DD-RSH-CAM run on 2H-MoTe₂ (P6₃/mmc, #194), rhodium incorporated on the molybdenum sublattice (Rh_{Mo}) (remark: a further charge may be stable) finished: lowest stable charge state = -1 e
HSE run on ZrSiO₄ (I4₁/amd, #141), tungsten incorporated on the silicon sublattice (W_{Si}) (remark: a further charge may be stable; the carriers may be the host's own; a charge may not be stable) finished: lowest stable charge state = -4 e
DD-RSH-CAM run on ordered Ga₀.₁₂₅Al₀.₈₇₅N (Cm, #8), gold incorporated on the gallium sublattice (Au_{Ga}), ordered alloy (remark: a further charge may be stable) finished: lowest stable charge state = -2 e
HSE run on MgZn3Se4 (P-43m), Bi on Zn's site, an ordered alloy (remark: a lower state may be missing; a charge may not be stable; a further charge may be stable) finished: lowest stable charge state = -1 e
HSE run on hexagonal La₂O₃ (P-3m1, #164), silver incorporated on the lanthanum sublattice (Ag_{La}) (remark: a further charge may be stable; a lower state may be missing) finished: lowest stable charge state = -4 e
HSE run on GaAl3P4 (P-43m), Co on Al's site, an ordered alloy (remark: this method missed its lab check) finished: lowest stable charge state = -1 e
DD-RSH-CAM run on Si₂CN₄ (Aea2, #41), niobium incorporated on the carbon sublattice (Nb_{C}) (remark: the carriers may be the host's own; a charge may not be stable; a further charge may be stable; this method missed its lab check) finished: lowest stable charge state = -5 e
HSE run on alpha-As₂Te₃ (C2/m, #12), nickel incorporated on the arsenic sublattice (Ni_{As}), at the 4i position with 6 Te nearest neighbours at 2.88 Å on average (remark: this method missed its lab check) finished: lowest stable charge state = -1 e